Simulation summary

Within B2GP-PLYP-D3(BJ)//ωB97X-D3(BJ), dissociative electron attachment to gas-phase Hf(NH2) giving NH2⁻ and Hf (remark: not checked against measurements; an atom's spin-orbit lowering may be too small) is found to have a 0 K thermochemical limit for the reaction of 3.78 eV.
Within ωB97M-V//r2SCAN+rVV10, the etch step *Al + *OH + HF(g) + HF(g) → *Al-F + HF(g) + H2O(g) (HF turning OH into H2O, with a second HF as the proton's relay) on OH-covered amorphous Al2O3 (7.2 nm⁻²) (lateral cell area of 1.11 nm²) (remark: not checked against measurements; one patch of a glass that a learned potential made; the surface is metastable, as it has a lower form) is found to have an ETS relative to the separated reactants of -1.08 eV, a reverse barrier height referenced to the adsorbed products of 0.56 eV and a largest cumulative energy rise from any state to a later one on the reaction and desorption pathway of 1.02 eV.
The mean line of the regular O atoms inside the amorphous SiO2 in a stack of monoclinic-phase (001) ZrO2 on top of a-SiO2 was studied in PBEsol ΔSCF on HSE06 geometries (remark: one small model of the interface; includes this model's interface dipole), where its core-level O 1s binding energy (from the valence band maximum of monoclinic ZrO2, calibrated to one measured line) equals 530.31 eV.
Within r2SCAN meta-GGA, H migration by the interstitial mechanism in BN [F-43m] (path: the lowest for long-range travel, charge +1) (remark: not checked against measurements) is found to have a barrier height for migration of 0.38 eV, a pressure derivative of the migration barrier, dE_m/dP of -1.7 Å^3, a strain derivative of the migration barrier for biaxial strain in the (001) plane (tensile positive), minimum over orientations of 44 meV/%, a strain derivative of the migration barrier for biaxial strain in the (001) plane (tensile positive), maximum over orientations of 102 meV/%, a minimum strain derivative of the migration barrier over orientations, uniaxial stress along [110] (tensile strain positive) of 22 meV/% and a maximum strain derivative of the migration barrier over orientations, uniaxial stress along [110] (tensile strain positive) of 66 meV/%.